{"compound": "CaPdAlSi₂", "space_group": "I4̄m2, No. 119", "method": "r²SCAN", "wavelength (dip in reflectance) [nm]": 740, "reflectance (dip in reflectance) [%]": 40}
{"compound": "CaLaRh₂N₂", "space_group": "P4̄m2, No. 115", "method": "r²SCAN", "wavelength (dip in reflectance) [nm]": 590, "reflectance (dip in reflectance) [%]": 48}
{"compound": "In2SnSbTe4", "space_group": "P2/m", "method": "r²SCAN+rVV10", "wavelength (dip in reflectance) [nm]": 700, "reflectance (dip in reflectance) [%]": 63}
{"compound": "LaYMgAg", "space_group": "F-43m", "method": "r²SCAN", "wavelength (dip in reflectance) [nm]": 480, "reflectance (dip in reflectance) [%]": 42}
{"compound": "Sr₂Pd₃InAs₄", "space_group": "P4̄m2, No. 115", "method": "r²SCAN", "wavelength (dip in reflectance) [nm]": 490, "reflectance (dip in reflectance) [%]": 33}
{"compound": "NiTeF₂", "space_group": "R3̄m, No. 166", "method": "r²SCAN+U+rVV10", "wavelength (dip in reflectance) [nm]": 570, "reflectance (dip in reflectance) [%]": 27}
{"compound": "Li₂PaPd₅", "space_group": "I4/mmm, No. 139", "method": "r²SCAN", "wavelength (dip in reflectance) [nm]": 410, "reflectance (dip in reflectance) [%]": 49}
{"compound": "C15 GdFe₂", "space_group": "Fd3̄m, No. 227", "method": "r²SCAN", "wavelength (dip in reflectance) [nm]": 450, "reflectance (dip in reflectance) [%]": 50}
{"compound": "Sc₄Co₂CuZn", "space_group": "R3̄m, No. 166", "method": "r²SCAN", "wavelength (dip in reflectance) [nm]": 420, "reflectance (dip in reflectance) [%]": 36}
{"compound": "Zr4CuGa3", "space_group": "Pmm2", "method": "r²SCAN", "wavelength (dip in reflectance) [nm]": 520, "reflectance (dip in reflectance) [%]": 37}
{"compound": "ScPd₂InGa₂", "space_group": "P3̄m1, No. 164", "method": "r²SCAN", "wavelength (dip in reflectance) [nm]": 420, "reflectance (dip in reflectance) [%]": 44}
{"compound": "Tl₂GaF₈", "space_group": "C2/m, No. 12", "method": "r²SCAN", "wavelength (dip in reflectance) [nm]": 560, "reflectance (dip in reflectance) [%]": 2}
{"compound": "HfZrC", "space_group": "P3m1, No. 156", "method": "r²SCAN", "wavelength (dip in reflectance) [nm]": 520, "reflectance (dip in reflectance) [%]": 30}
{"compound": "TaVRh", "space_group": "P4mm, No. 99", "method": "r²SCAN", "wavelength (dip in reflectance) [nm]": 480, "reflectance (dip in reflectance) [%]": 54}
{"compound": "Ca₂Au₇Al₁₂", "space_group": "P3̄, No. 147", "method": "r²SCAN", "wavelength (dip in reflectance) [nm]": 520, "reflectance (dip in reflectance) [%]": 55}
{"compound": "barium monosilicide", "space_group": "Cmcm, No. 63", "method": "r²SCAN", "wavelength (dip in reflectance) [nm]": 520, "reflectance (dip in reflectance) [%]": 34}